GGA-PBEsol predicts that MoTiBa₂S₆ in P-3m1, no. 164 has a volume of 21.8 Å3/atom.